monoclinic SrTeO₃ [P2₁/c], neutral V_O defect, in the oxygen-rich limit, 4e position at fractional coordinates 0.22, 0.03, 0.94 | DFT-r2SCAN | ΔEf: 3.15 eV
triclinic KAlH₄P₄O₁₄ [P-1], neutral V_H defect, 2i, frac. coords. 0.31 1.0 0.62, μ_H at the H-rich limit | r2SCAN+rVV10 | ΔEf: 3.16 eV
Mg2Co2AgZn5 [P4/mbm], neutral Ag vacancy, Ag-rich | DFT-r2SCAN | ΔEf: 1.00 eV
zinc-blende InSb [F-43m], neutral V_Sb defect, Sb-rich chemical potentials | r2SCAN+rVV10 | ΔEf: 2.91 eV
orthorhombic Sc₂Cr₄Si₅ [Ibam], neutral V_Si defect, under Si-rich conditions, 8j site with fractional coordinates 0.08, 0.56, 0 | DFT-r2SCAN | ΔEf: 1.77 eV
cubic MnCu₃ [Pm-3m], neutral V_Cu defect, Cu-rich chemical potentials | DFT-r2SCAN | ΔEf: 1.07 eV
monoclinic Ge₂SiS₄ [P2₁/c], neutral V_S defect, in the sulfur-rich limit, 4e position at fractional coordinates 0.07, 0.19, 0.6 | r2SCAN+rVV10 | ΔEf: 2.12 eV
orthorhombic SbO(AsO₄) [P2₁2₁2₁], neutral V_As defect, As-rich chemical potentials | DFT-r2SCAN | ΔEf: 9.44 eV
cubic Ni₃Si [Pm-3m], neutral V_Si defect, Si-rich chemical potentials | DFT-r2SCAN | ΔEf: 3.52 eV
Pb2O3 [P21/c], neutral Pb vacancy, site 4e at 0.39 0.74 0.85, Pb-rich | DFT-r2SCAN | ΔEf: 3.98 eV
orthorhombic La₃Ni₂Pt₂Ge₄ [Immm], neutral V_Ni defect, Ni-rich chemical potentials | DFT-r2SCAN | ΔEf: 0.82 eV
Zr3Al3N [Fd-3m], neutral Al vacancy, site 16c at 0 0 0, Al-rich | DFT-r2SCAN | ΔEf: 1.80 eV